* NaLiZrSe3 in C2/m, -1.6% biaxial strain in the (001) plane: PET-MAD-S 1.6 (machine-learned potential) (remark: without LO-TO splitting) highest phonon wavenumber at q = 0 (without LO–TO splitting) 295 cm⁻¹
* Ga4Al3P3Sb4 in R3m: r2SCAN meta-GGA (remark: without LO-TO splitting) highest phonon wavenumber at q = 0 (without LO–TO splitting) 434 cm⁻¹
* ZnCd3Mg2Te6 in C222: r2SCAN meta-GGA (remark: without LO-TO splitting) highest phonon wavenumber at q = 0 (without LO–TO splitting) 261 cm⁻¹
* Ag2NiSi in I4/mmm: GGA-PBEsol (remark: without LO-TO splitting) highest phonon wavenumber at q = 0 (without LO–TO splitting) 234 cm⁻¹
* LuKO2 in P6_3/mmc, fixed KYO2 cell: GGA-PBEsol (remark: without LO-TO splitting) highest phonon wavenumber at q = 0 (without LO–TO splitting) 473 cm⁻¹
* SnY2Te4 in C2/m: DFT-LDA (remark: without LO-TO splitting) highest phonon wavenumber at q = 0 (without LO–TO splitting) 184 cm⁻¹
* Cs3Li3P2 in R-3m: HSE06 hybrid DFT (remark: without LO-TO splitting) highest phonon wavenumber at q = 0 (without LO–TO splitting) 524 cm⁻¹
* Zn2BaGeSi in I4mm: GGA-PBEsol (remark: without LO-TO splitting) highest phonon wavenumber at q = 0 (without LO–TO splitting) 313 cm⁻¹
* SnBr2I2 in C2/c, pressurized to 4.5 GPa: DFT-LDA (remark: without LO-TO splitting) highest phonon wavenumber at q = 0 (without LO–TO splitting) 256 cm⁻¹
* GaScN2 in P2/m, biaxial ε∥ = +2.4%, (100) plane: PET-OMAD-S (machine-learned potential) (remark: without LO-TO splitting) highest phonon wavenumber at q = 0 (without LO–TO splitting) 688 cm⁻¹
* HfTe2 (hafnium ditelluride) in P6_3mc: optB88-vdW (remark: without LO-TO splitting) highest phonon wavenumber at q = 0 (without LO–TO splitting) 177 cm⁻¹
* Lu2AsBi in R-3m, +2.4% biaxial strain in the (0001) plane, other dimensions held: HSE06 hybrid DFT (remark: without LO-TO splitting) highest phonon wavenumber at q = 0 (without LO–TO splitting) 151 cm⁻¹
* Sn3SSe2Te3 in P3m1, fixed Pt3SSe2Te3 cell: rVV10 (remark: without LO-TO splitting) highest phonon wavenumber at q = 0 (without LO–TO splitting) 256 cm⁻¹
* Ga2YGe2 in I4/mmm: GGA-PBEsol (remark: without LO-TO splitting) highest phonon wavenumber at q = 0 (without LO–TO splitting) 234 cm⁻¹
* Ag4Mg2Ca in I4/mmm: GGA-PBEsol (remark: without LO-TO splitting) highest phonon wavenumber at q = 0 (without LO–TO splitting) 370 cm⁻¹
* Ga2AlPAs2 in I-4m2, at 2 GPa: r2SCAN meta-GGA (remark: without LO-TO splitting) highest phonon wavenumber at q = 0 (without LO–TO splitting) 406 cm⁻¹
* Cu3Ga in Fm-3m: HISS (remark: without LO-TO splitting) highest phonon wavenumber at q = 0 (without LO–TO splitting) 211 cm⁻¹
* CoLuH6 in R-3m, +2.25% (0001) biaxial strain, out-of-plane dimension fixed: r2SCAN meta-GGA (remark: without LO-TO splitting) highest phonon wavenumber at q = 0 (without LO–TO splitting) 2050 cm⁻¹
* Hf3MgC4 in Pm-3m: MACE-MPA-0 (machine-learned potential) (remark: without LO-TO splitting) highest phonon wavenumber at q = 0 (without LO–TO splitting) 541 cm⁻¹
* ZnIn4P4S in R3m: GGA-PBEsol (remark: without LO-TO splitting) highest phonon wavenumber at q = 0 (without LO–TO splitting) 354 cm⁻¹
* InCu4Lu in F-43m: r2SCAN meta-GGA (remark: without LO-TO splitting) highest phonon wavenumber at q = 0 (without LO–TO splitting) 280 cm⁻¹
* KIrS2 in R3m: GGA-PBEsol (remark: without LO-TO splitting) highest phonon wavenumber at q = 0 (without LO–TO splitting) 345 cm⁻¹
* Cd2MgS2Te in P3m1, pressurized to 1.5 GPa: GGA-PBEsol (remark: without LO-TO splitting) highest phonon wavenumber at q = 0 (without LO–TO splitting) 305 cm⁻¹
* SrGeAs2O8 in C2/m: CHGNet 0.3.0 (machine-learned potential) (remark: without LO-TO splitting) highest phonon wavenumber at q = 0 (without LO–TO splitting) 866 cm⁻¹